Within DFT-PBE, the (110) surface plane of fcc lanthanum trihydride (11.8 Å thin film) is found to have an electron affinity of 1.86 eV. Within DFT (LDA), Ga2Te3 (space group Cc) is found to have a lattice constant a of 12.30 Å, a lattice constant b of 7.088 Å, a lattice constant c of 7.828 Å, a density of 5.891 g/cm³, a mean distance to the nearest neighbour of 2.576 Å and a β of the conventional cell of 120.4 °. As measured, Ga2Te3 (α, F-43m) has a density of 5.57 g/cm³ (300 K). Cl8CsK3Pd2 (space group No. 69) was studied in DFT-r2SCAN (remark: doubtful: it includes the strain energy of another functional's geometry), where its energy of mixing from Cs2PdCl4 and K2PdCl4 in the P4/mmm structure equals 7.816 meV/atom. MoSe3TeW (space group No. 12) was studied in PBE+D3(BJ), where its hole mass (harmonic mean over directions) equals 1.134 m_e. Within DFT (LDA), Ti_{Sc} in lutetium scandate (space group No. 156) (sublattice concentration 1/6) is found to have a net spin moment of the cell of 0.999 μB and a largest spin moment on one atom of 0.724 μB. Within PET-MAD-S 1.6+D3(BJ) (machine-learned potential), an atomically thin sheet of gallium telluride (space group No. 160) (1L) is found to have a cleavage energy of 0.27 J/m2. Within DFT (LDA), Cd5SSe5Zn (space group No. 156) is found to have a calculated widest gap near the Fermi level of 0.244 eV and a calculated gap between filled and empty levels of 0.244 eV. Within rev-vdW-DF2, CuAu-ordered GaInSb2 is found to have a calculated band gap of 0.00 eV. In experiments on Ga0.5In0.5Sb (alloy, F-43m), the band gap is 0.34 eV.